Q: What does DFT (r2SCAN) give for a Ga atom (bonded to 4 O; 3.78 Å from the defect) at an O vacancy (charge 0; the missing O was bonded to 2 In and 1 Ga; nearest metals In at 1.4 Å, In at 2.3 Å, Ga at 2.4 Å, In at 3.1 Å and Zn at 3.2 Å) in a-InGaZnO4 obtained at a quenching rate of 3 K ps⁻¹ (remark: such values missed their lab check; a learned potential made the glass)?
A: The ⁷¹Ga NMR quadrupolar coupling parameter C_Q is 19.1 MHz and the EFG tensor asymmetry is 0.75.